First-principles data

Calculations on a Cu$_{3}$Au(111)/CuNbO$_{3}$(021) junction with r2SCAN+rVV10 yield a minimum atom–atom distance between film and substrate of 1.96 Å and a dipole-induced potential shift at the interface of 0.12 eV.
Calculations on a ZrPtGe(001)/Cu$_{2}$CdSiSe$_{4}$(010) junction with r2SCAN+rVV10 yield a minimum atom–atom distance between film and substrate of 2.46 Å and a dipole-induced potential shift at the interface of -0.05 eV.
With r2SCAN+rVV10, we obtain for a ZrNi$_{3}$(10-11)/calcium molybdate (101) junction a minimum atom–atom distance between film and substrate of 2.01 Å and a dipole-induced potential shift at the interface of 1.24 eV.
With r2SCAN+rVV10, we obtain for a tantalum hemicarbide (0001)/RbHoO$_{2}$(0001) junction a minimum atom–atom distance between film and substrate of 3.99 Å and a dipole-induced potential shift at the interface of 3.63 eV.
With r2SCAN+rVV10, we obtain for a palladium diarsenide (100)/silver gallium selenide (101) junction a minimum atom–atom distance between film and substrate of 2.43 Å and a dipole-induced potential shift at the interface of 0.27 eV.
Calculations on I4/mmm TaNi2(110) on P63/mmc TlInS2(0001) with r2SCAN+rVV10 yield a minimum atom–atom distance between film and substrate of 2.64 Å and a dipole-induced potential shift at the interface of 1.52 eV.
With r2SCAN+rVV10, we obtain for a platinum diselenide (0001)/NbBO$_{4}$(100) junction a minimum atom–atom distance between film and substrate of 3.08 Å and a dipole-induced potential shift at the interface of -0.10 eV.
Calculations on Cmcm ZrSi2(021) on R-3m RbTbSe2(10-14) with r2SCAN+rVV10 yield a minimum atom–atom distance between film and substrate of 2.95 Å and a dipole-induced potential shift at the interface of 1.22 eV.
Calculations on a Ti$_{3}$AlN(110)/lanthanum rhodate (001) junction with r2SCAN+rVV10 yield a minimum atom–atom distance between film and substrate of 1.86 Å and a dipole-induced potential shift at the interface of -0.43 eV.
Calculations on Pmmn Cu3Sn(001) on P21/c NdSe2(100) with r2SCAN+rVV10 yield a minimum atom–atom distance between film and substrate of 2.55 Å and a dipole-induced potential shift at the interface of -0.15 eV.
With r2SCAN+rVV10, we obtain for P6/mmm YSi2(10-10) on P21/m TiS3(001) a minimum atom–atom distance between film and substrate of 3.07 Å and a dipole-induced potential shift at the interface of -0.33 eV.
With r2SCAN+rVV10, we obtain for a TiAlN$_{2}$(001) [rock salt (100)]/indium arsenide (110) junction a minimum atom–atom distance between film and substrate of 2.71 Å and a dipole-induced potential shift at the interface of -2.71 eV.
With r2SCAN+rVV10, we obtain for a niobium diboride (11-20)/Ag$_{2}$BaSnS$_{4}$(010) junction a minimum atom–atom distance between film and substrate of 1.83 Å and a dipole-induced potential shift at the interface of -0.26 eV.
Calculations on a platinum silicide (100)/niobium pentoxide (100) junction with r2SCAN+rVV10 yield a minimum atom–atom distance between film and substrate of 1.66 Å and a dipole-induced potential shift at the interface of 0.14 eV.
Calculations on a zirconium diboride (11-20)/tetragonal zirconia(001) junction with r2SCAN+rVV10 yield a minimum atom–atom distance between film and substrate of 2.01 Å and a dipole-induced potential shift at the interface of -0.83 eV.
With r2SCAN+rVV10, we obtain for P63/mmc ZrNi3(10-10) on P63/mmc GaSe(0001) a minimum atom–atom distance between film and substrate of 2.34 Å and a dipole-induced potential shift at the interface of -0.39 eV.